Calculated properties

When the (10-11) surface of LaCu$_{2}$ (P6/mmm) (10.5 Å film) is calculated with AM05, the vacuum work function is 1.85 eV.
When the (110) surface of PdNiGe$_{2}$ (Pmm2) (7.3 Å film) is calculated with r2SCAN, the vacuum work function is 4.74 eV.
We ran r2SCAN on the (110) surface of rhodium triantimonide (Im-3) (16.3 Å film) and found that its vacuum work function is 4.62 eV.
We ran LDA on the (110) surface of TiVN$_{2}$ (P4/mmm) (4.1 Å film) and found that its vacuum work function is 3.58 eV.
We ran LDA on the (110) surface of KFe$_{2}$S$_{3}$ (Cmcm) (20.0 Å film) (remark: doubtful) and found that its vacuum work function is 3.80 eV.
We ran PBE on a (0001)-oriented film of AuAg$_{3}$ (about 10 Å thick) and found that its vacuum work function is 4.56 eV.
We ran PBE on the (010) surface of LiMg$_{2}$Sn (Cm) (5.0 Å film) and found that its vacuum work function is 3.48 eV.
We ran PBE on the (100) surface of TaWGe$_{2}$Si$_{2}$ (C2/m) (16.4 Å film) and found that its vacuum work function is 4.26 eV.
We ran LDA on the (001) surface of nickel (3.5 Å film) and found that its vacuum work function is 5.20 eV. Experiment gives it a work function of 5.22 eV ((001) face).
When the (110) surface of L10 PtPd (P4/mmm) (13.6 Å film) is calculated with PBEsol, the vacuum work function is 5.54 eV.
We ran LDA on the (110) surface of ordered Mg$_{0.5}$Hg$_{0.5}$S (P4/mmm) (8.1 Å film) and found that its vacuum work function is 5.23 eV.
When a (11-20)-oriented film of AsP (about 9 Å thick, with Ge for the outermost As) is calculated with PBE, the vacuum work function is 4.89 eV.
When the (100) surface of MoGeSi (I4mm) (8.2 Å film) is calculated with PBE, the vacuum work function is 4.71 eV.
We ran PBEsol on the (010) surface of TiPdSi$_{2}$ (P2$_{1}$/m) (3.5 Å film) and found that its vacuum work function is 4.61 eV.
When an isolated sheet of niobium diselenide is calculated with rSCAN, the vacuum work function is 5.70 eV.
We ran PBE on the (100) surface of IrCoGeSi (P2$_{1}$) (9.3 Å film) and found that its vacuum work function is 4.56 eV.
When the (111) surface of CaF2-type cobalt disilicide (9.2 Å film) is calculated with LDA, the vacuum work function is 5.39 eV. Experimentally, CoSi2 (Fm-3m) has a work function of 4.4 eV.
When a (11-20) film of ZrB2 (about 8 Å thick, with Ti for the outermost Zr) is calculated with WC, the vacuum work function is 4.45 eV.
When a sheet of Hf2ReS3Se3 is calculated with PBE (remark: doubtful), the vacuum work function is 5.61 eV.
When the (10-10) surface of alpha-tantalum hemicarbide (P-3m1) (10.7 Å film) is calculated with LDA, the vacuum work function is 3.35 eV.
We ran PBE on the (0001) surface of Pt$_{2}$Si$_{3}$ (P6$_{3}$/mmc) (18.0 Å film) and found that its vacuum work function is 4.26 eV.
When an isolated sheet of TlGaSSe (P3m1) (3 layers) is calculated with PBEsol+D3 (remark: doubtful), the vacuum work function is 4.66 eV.
When the (100) surface of Zr$_{2}$N (P4$_{2}$/mnm) (10.7 Å film) is calculated with PBEsol, the vacuum work function is 3.36 eV.
We ran PBE on a (100)-oriented film of titanium dioxide (about 9 Å thick, with Te for the outermost O) and found that its vacuum work function is 4.63 eV.